Simulation summary

## Al1 Ga1 Sc1 Zn2 (Imm2, No. 44)
HSE06 results
density of states within about 0.2 eV of the Fermi energy: 0.196 states/eV per atom

## Cl2 Cs2 I2 Mg1 (I4/mmm, No. 139)
BLYP+D3(BJ) results
mean high-frequency relative permittivity: 3.167
mean long-wavelength refractive index: 1.780
extraordinary minus ordinary refractive index: 0.025

## Gd1 Mo1 N3 (Cmcm, No. 63)
r2SCAN results
magnetic moment: 1.40 μ_B/atom

## Co1 Cu2 O4 Pb1 (P4/mmm, No. 123)
PBEsol results
density of states within about 0.2 eV of the Fermi energy: 0.573 states/eV per atom
near-E_F spin polarization: -67.08 %
Voigt–Reuss–Hill shear modulus: 28.54 GPa
VRH Young's modulus: 77.60 GPa
elastic stiffness coefficient c11: 275.9 GPa
elastic stiffness coefficient c12: 156.9 GPa

## Hf1 Se1 (I4_1md, No. 109)
PBEsol results
lowest optical-branch frequency at the BZ center (negative for an imaginary mode): 110.7 1/cm

## B2 CoFe (Pm-3m, No. 221), +1.2% (110) biaxial strain
HISS results
density of states within about 0.2 eV of the Fermi energy: 0.120 states/eV per atom
near-E_F spin polarization: 88.11 %
largest on-site spin moment: 3.426 μB
elastic strain energy: 3.968 meV per atom
average in-plane stress (tensile positive): 4.546 GPa
experimental value: unstrained Fe0.5Co0.5 (B2, Pm-3m): ordered moment = 3 μB (for Fe, ordered alloy, approximate value, polarised neutron diffraction)

## As3 Ga1 N4 (P3m1, No. 156)
HSE06 results
remark: doubtful: it includes the strain energy of another functional's geometry
formation energy from the elements: 0.82 eV/atom

## NaAlAsH (P63mc), at 3 GPa
HSE06 results
lowest optical-branch frequency at the BZ center (negative for an imaginary mode): 68.72 1/cm